Computed values

r2SCAN+rVV10 predicts that monoclinic NaK5Br6 (C2/m) has a mean Bader basin volume (K) of 21.6 Å³, a mean Bader basin volume (Na) of 10.5 Å³ and a mean Bader basin volume (Br) of 46.9 Å³.

r2SCAN+SOC gives rhombohedral Nb3LaSr3O12 (R3) a valence spin splitting of 0.00 meV, a conduction spin splitting of 0.00 meV and a conduction spin splitting coefficient α of 0.10 eV Å.

r2SCAN+U gives CePO4 (P21/c) a site moments (Ce) of 0.95 μB.

r²SCAN predicts that rhombohedral tristrontium dinitride (R-3c) has a mean Bader basin volume (Sr) of 20.9 Å³ and a mean Bader basin volume (N) of 25.0 Å³.

r²SCAN gives tetragonal Ni2CeAs2 (P4/nmm) a band centre from the Fermi level (filled shells, As 4s) of -11.79 eV, an electrons per atom (filled shells, As 4p) of 3.6 and a band centre from the Fermi level (filled shells, As 4p) of -4.19 eV.

r2SCAN shifted to the HSE06 gap+SOC predicts that orthorhombic Cu2Bi5Rb3S10 (Pnnm) has a computed onset above band gap of 0.04 eV, an onset of direct absorption at 10 per μm of 2.18 eV, a direct absorption at 589 nm of 5.1 per μm and an efficiency of an ideal solar cell 0.5 μm thick by direct absorption of 30.4 %.

r2SCAN+rVV10 predicts that orthorhombic Pb3Te2S (Immm) has an electron mass (along a) of 0.17 m_e, an electron mass (along c) of 0.20 m_e and an electron mass (along b) of 0.21 m_e.

r2SCAN+rVV10 gives monoclinic Bi3Se2S2 (C2/m) an absorption of a small sphere in water (400 to 700 nm) of 8.0 μm²/μm³ and an absorption of a small sphere in water (700 to 1350 nm) of 6.4 μm²/μm³.

r2SCAN+SOC predicts that orthorhombic BiCdCa2P (Cmc2_1) has a valence spin splitting of 35 meV, a valence spin splitting coefficient α of 0.90 eV Å, a conduction spin splitting of 18 meV and a conduction spin splitting coefficient α of 0.60 eV Å.

r2SCAN+U predicts that triclinic W2FeLi4SbO12 (P1) has a field gradient Vzz (Fe) of 2.29 ×10²¹ V/m², a field gradient's asymmetry (Fe) of 0.41, a field gradient Vzz (Sb) of -2.78 ×10²¹ V/m², a field gradient's asymmetry (Sb) of 0.35, a quadrupole coupling size (Sb) of 36.5 MHz and a highest NQR line (Sb) of 10.7 MHz.

r²SCAN predicts that tetragonal ZnAu6Ge (I4/mmm) has a resistivity times mean free path along worst axis of 14.4 ×10⁻¹⁶ Ω m².

r2SCAN+rVV10 predicts that monoclinic ThNa2GeSe4 (P2/m) has an electrons per atom (filled shells, Th 6d) of 2.3, an electrons per atom (filled shells, Th 5f) of 0.6, a band centre from the valence band top (filled shells, Th 5f) of -1.60 eV, an electrons per atom (filled shells, Ge 4s) of 1.9, a band centre from the valence band top (filled shells, Ge 4s) of -6.29 eV and an electrons per atom (filled shells, Ge 4p) of 1.8.

r²SCAN gives tetragonal Ni9VY2 (P4/mmm) (remark: metallic, and in good metals electrons carry most of the heat) a bulk over shear modulus of 2.13, a longitudinal sound speed of 5.56 km/s, a transverse sound speed of 2.99 km/s, a mean sound speed of 3.34 km/s, a Debye temperature of 424 K and a minimum lattice thermal conductivity of 1.2 W/(m K).

r2SCAN+SOC predicts that monoclinic C14H10AgN5O3S2 (P2/c) has a valence spin splitting of 0.00 meV, a valence spin splitting coefficient α of 0.00 eV Å, a conduction spin splitting of 0.00 meV and a conduction spin splitting coefficient α of 0.00 eV Å.

r2SCAN+rVV10 gives triclinic CrCsP2O2Se5 (P1) a Curie Weiss temperature of 18 K.

r²SCAN predicts that Ca2MgPd4Ge3 (P-4m2) has a states at the Fermi level of 0.51 per eV per atom.

r²SCAN gives orthorhombic IrY4Se3 (Cmmm) a mean Bader basin volume (Y) of 15.8 Å³, a mean Bader basin volume (Ir) of 35.4 Å³ and a mean Bader basin volume (Se) of 32.8 Å³.

r²SCAN gives tetragonal Ga2In2Sr (I4/mmm) a nearest neighbours (In–Ga) of 2.77 Å and a nearest neighbours (Sr–In) of 3.62 Å.

r2SCAN+rVV10 predicts that orthorhombic InCs3Sb2 (Ibam) has a nearest neighbours (In–Sb) of 2.93 Å and a nearest neighbours (Cs–Sb) of 3.75 Å.

r²SCAN gives alpha-ZrSi (Pnma) a colour CIELAB (L*) of 75, a colour CIELAB (a*) of 3, a colour CIELAB (b*) of 4 and a colour CIELAB (C*) of 5.

r2SCAN+rVV10 shifted to the HSE06 gap gives Na3TaSe2S2 (Fmm2) a refractive index at long wavelengths of 2.30, an electronic permittivity of 5.29, a refractive index at 589 nm of 2.49, a birefringence at long wavelengths of 0.050, a birefringence at 589 nm of 0.084 and an onset of direct absorption at 1 per μm of 2.72 eV.

r²SCAN predicts that 6H-Ir2InBa3O9 has a net moment of 0.00 μB per atom.

r²SCAN predicts that hexagonal PdIrLa2P2 (P-6m2) has a wavelength (dip in reflectance) of 520 nm and a reflectance (dip in reflectance) of 27 %.

r2SCAN+rVV10 predicts that triclinic C11H9F3RuS (P-1) has a mean electron mass of 10.00 electron masses.